Calculated properties

compound & symmetry & theory & theoretical energy gap [eV] \\
\hline
Ta2Cu & I4/mcm & r2SCAN+rVV10 & 0.0 \\